HSE06 run on InGaZnO4 (space group P2/m), Ga on Zn's site next to a vacancy of Zn, with its cations ordered, net spin 1 μB at charge 0 and 0 μB at charge -1 (remark: one charge is never the lowest (negative U); such energies were too low in their lab check) finished: vertical photoluminescence energy for electron capture at charge 0 = 1.05 eV, E_opt (vertical), electron photoionization to the conduction band from charge -1 = 3.01 eV, Franck-Condon photoionization energy for hole release from charge 0 = 1.96 eV
DD-r2SCAN run on bixbyite indium sesquioxide (space group Ia-3), N–H defect pair (N_O–H_i), total magnetic moment 1 μB for q = +3 and 0 μB for q = +2, metastable configuration at q = +2 (remark: it has rearranged away from the named sites; one charge is never the lowest (negative U); the pair isn't bound at some charges; such values missed their lab check) finished: vertical photoluminescence energy for electron capture at charge +3 = 0.14 eV, E_opt (vertical), electron photoionization to the conduction band from charge +2 = 3.02 eV
r2SCAN run on cubic gallium monophosphide, Pt replacing Ga, M_tot = 0 μ_B at q = -1, M_tot = 1 μ_B at q = -2 (remark: the spin is unsure; a lower electronic state was found; such energies were too low in their lab check) finished: vertical photoluminescence energy for electron capture at charge -1 = 0.44 eV, E_opt (vertical), electron photoionization to the conduction band from charge -2 = 0.87 eV, vertical transition energy for radiative hole capture, initial charge state -2 = 0.97 eV, Franck-Condon photoionization energy for hole release from charge -1 = 1.41 eV
DD-r2SCAN run on diamond cubic elemental silicon (space group Fd-3m), Ge–Si defect pair (Ge_Si–Si_i), M_tot = 0 μ_B at q = +2, M_tot = 1 μ_B at q = +1 (remark: one charge is never the lowest (negative U); such values missed their lab check) finished: vertical photoluminescence energy for electron capture at charge +2 = 0.30 eV, E_opt (vertical), electron photoionization to the conduction band from charge +1 = 0.91 eV, vertical transition energy for radiative hole capture, initial charge state +1 = 0.23 eV, Franck-Condon photoionization energy for hole release from charge +2 = 0.84 eV
HSE06 run on monoclinic HfO2 (space group P21/c), Ba on Hf's site next to Ta on Hf's site, net spin 1 μB at charge -2 and 2 μB at charge -3 (remark: the spin is unsure; the pair isn't bound at some charges; the host also self-traps holes; such energies were too low in their lab check) finished: vertical transition energy for radiative hole capture, initial charge state -3 = 4.83 eV
r2SCAN run on beta-trisilicon tetranitride, Mg–Si defect pair (Mg_Si–Si_N), 3-fold Si-coordinated N site, mean distance 1.73 Å, total magnetic moment 1 μB for q = 0 and 0 μB for q = -1, metastable configuration for q = 0 (remark: it has rearranged away from the named sites; such energies were too low in their lab check) finished: vertical photoluminescence energy for electron capture at charge 0 = 1.00 eV, E_opt (vertical), electron photoionization to the conduction band from charge -1 = 3.01 eV, vertical transition energy for radiative hole capture, initial charge state -1 = 1.97 eV, Franck-Condon photoionization energy for hole release from charge 0 = 3.99 eV
r2SCAN run on 2H-aluminium nitride, Ca–H defect pair (Ca_Al–H_i), M_tot = 1 μ_B at q = -1, M_tot = 0 μ_B at q = -2 (remark: one charge is never the lowest (negative U); the pair isn't bound at some charges; such energies were too low in their lab check) finished: vertical photoluminescence energy for electron capture at charge -1 = 1.30 eV, E_opt (vertical), electron photoionization to the conduction band from charge -2 = 3.58 eV, vertical transition energy for radiative hole capture, initial charge state -2 = 1.33 eV, Franck-Condon photoionization energy for hole release from charge -1 = 3.60 eV
HISS run on bixbyite yttrium(III) oxide, Ni replacing Y, 6-fold O-coordinated Y site, mean distance 2.28 Å, total magnetic moment 2 μB for q = -1 and 1 μB for q = -2, metastable configuration for q = -2 (remark: a lower electronic state was found; the host also self-traps holes; such values missed their lab check) finished: vertical transition energy for radiative hole capture, initial charge state -2 = 3.47 eV
DD-r2SCAN run on monoclinic ZrO2 (space group P21/c), C on O's site, on the O site with 3 Zr neighbours at a mean 2.09 Å, net spin 0 μB at charge +4 and 1 μB at charge +3 (remark: it has rearranged away from the named sites; such values missed their lab check) finished: vertical photoluminescence energy for electron capture at charge +4 = 1.85 eV, E_opt (vertical), electron photoionization to the conduction band from charge +3 = 4.46 eV
HISS run on monoclinic gallia, S–vacancy defect pair (S_O–V_O), O sites: CN = 3 to Ga, d_avg = 1.91 Å, and CN = 3 to Ga, d_avg = 1.91 Å, M = 1 μB (q = +1), 0 μB (q = 0), metastable at q = 0 (remark: one charge is never the lowest (negative U); the host also self-traps holes; such values missed their lab check) finished: vertical transition energy for radiative hole capture, initial charge state 0 = 1.70 eV, Franck-Condon photoionization energy for hole release from charge +1 = 5.13 eV
HISS run on 4H-SiC (space group P63mc), S on C's site next to interstitial C, on the hexagonal site of C, net spin 0 μB at charge +2 and 1 μB at charge +1 (remark: it has rearranged away from the named sites; the pair isn't bound at some charges; such values missed their lab check) finished: vertical photoluminescence energy for electron capture at charge +2 = 1.60 eV, E_opt (vertical), electron photoionization to the conduction band from charge +1 = 3.22 eV, vertical transition energy for radiative hole capture, initial charge state +1 = 0.46 eV, Franck-Condon photoionization energy for hole release from charge +2 = 2.08 eV
r2SCAN run on hafnium zirconate (HfZrO4) (space group Pc), Si replacing Hf, total magnetic moment 0 μB for q = 0 and 1 μB for q = -1, metastable configuration at q = 0 (remark: the host also self-traps holes; such energies were too low in their lab check) finished: vertical transition energy for radiative hole capture, initial charge state -1 = 2.08 eV